Simulation summary

Tl₁₂NFBr₈ (space group P4/m) by DFT (PBE) => formation energy -0.73 eV/atom
Ba₃Pb₃Ta₄S₁₆ (space group C2/m) by TPSS (remark: doubtful: it includes the strain energy of another functional's geometry) => formation energy -1.08 eV/atom
SrBaTi2O6 (space group Amm2) by SCAN (remark: doubtful: it includes the strain energy of another functional's geometry) => formation energy -3.52 eV/atom
KBiHf₂O₆ (space group Amm2) by DFT (PBE) (remark: doubtful: it includes the strain energy of another functional's geometry) => formation energy -2.72 eV/atom